Crystal, Space group, System, Theory, Remark, Electron affinity [eV]
Ge1 Se3 Sr1, C2/m, "(001) face, d_slab = 9.4 Å", DFT-LDA, -, 3.4
Ba2 Cd2 Cu2 S5, C2/m, "(100) face, d_slab = 13.2 Å", HSE06 hybrid DFT, -, 2.2
double perovskite La2NiRuO6, -, "(010) face, d_slab = 5.6 Å", r2SCAN meta-GGA, -, 3.9
ordered Hg0.4Zn0.6Te, R3m, "(11-20) face, d_slab = 6.6 Å", DFT (PBEsol), -, 3.8
ordered Sr0.5Ca0.5Te2, P4/nbm, "(100) face, d_slab = 3.4 Å", DFT-LDA, -, 4.0
Ca1 La2 N4 Th1, I4/mmm, "(100) face, d_slab = 7.7 Å", HSE06 hybrid DFT, -, 1.3
VTeI, P21/m, "sheet, 1 layer", MVS, -, 4.8
Mg2 S2 Se1 Zn1, Cmc2_1, "(110) face, d_slab = 12.0 Å", HISS, -, 3.0
Ca1 Cl2 O2 Pb2, C2/m, "two-dimensional crystal, 2 monolayers", r2SCAN+rVV10, -, 3.2
Ag2 Mg1 S1 Se3 Si1, Cm, "(010) face, d_slab = 12.2 Å", r2SCAN meta-GGA, -, 4.1
KNOF2, Pnma, "(100) surface, 6.9 Å film", DFT (PBEsol), -, 3.1
Bi1 Ca2 Sb1, R3m, "(11-20) face, d_slab = 4.9 Å", MS-B86bl, -, 3.4
KIn2ClBr2, I4/mmm, "(110) surface, 12.9 Å film", optB86b-vdW, -, 2.6
NaCN4H3O, Pmma, "two-dimensional crystal, 2 monolayers", r2SCAN+D3(BJ), -, 1.9
ordered InSe0.5S0.5, Imm2, "two-dimensional crystal, 1-layer-thick film", r2SCAN+rVV10, -, 4.3
ordered InAs0.2Sb0.8, I-4, "(100) face, d_slab = 5.1 Å", WC, -, 4.2
germanium phosphide, -, two-dimensional crystal, DFT (PBEsol), -, 4.6
Au1 Ba2 Sb1, -, "film, in (110) orientation,, ca. 12 Å thick, in the ordered crystal's own setting", DFT (PBEsol), -, 2.6
Bi1 Ge1 Sc1 Te4, R3m, "two-dimensional crystal, 1-layer-thick film", SCAN, doubtful, 5.1
SiSbSe3, -, sheet, r2SCAN meta-GGA, -, 4.2
Br1 H1 Hf1 Se1, -, two-dimensional crystal, HSE06 hybrid DFT, doubtful, 3.7
ordered Hf0.25Zr0.25Ti0.5S2, -, two-dimensional crystal, HISS, -, 5.4
MgZn2S2Te, Imm2, "(100) surface, 8.0 Å film", r2SCAN meta-GGA, -, 3.2
Cl1 Mo1 O5 P1 Rb1, P4/nmm, "(100) face, d_slab = 12.9 Å", DFT-LDA, -, 4.7
Cd2 Hg1 S3, Cmc2_1, "(100) face, d_slab = 6.2 Å", HSE06 hybrid DFT, -, 3.9
Cl1 H2 Y1, P6/mmm, "(11-20) face, d_slab = 11.4 Å", DFT-LDA, -, 3.9
CdZn3Te4, R3m, "(11-20) surface, 10.9 Å film", DFT (PBEsol), -, 3.6
ordered Hg0.8Zn0.2Se0.4Te0.6, R3m, "(11-20) face, d_slab = 8.9 Å", DFT (PBEsol), -, 4.3
Pb3 S2 Se1, Immm, "(001) face, d_slab = 12.7 Å", HSE06 hybrid DFT, -, 3.2
PtSe2Br2, -, sheet, HSE06 hybrid DFT, -, 5.2
Ge1 K2 Mg1 S4, C2, "(100) face, d_slab = 10.6 Å", WC, -, 3.0
ordered Cs0.5Rb0.5LaO2, P-6m2, "(11-20) face, d_slab = 9.3 Å", r2SCAN meta-GGA, -, 0.6